{"compound": "Li5Mg2Ag5", "space_group": "No. 12", "method": "r2SCAN, intrinsic part, bands filled at 300 K", "spin Hall conductivity in r2SCAN [ħ/e S/cm]": 77}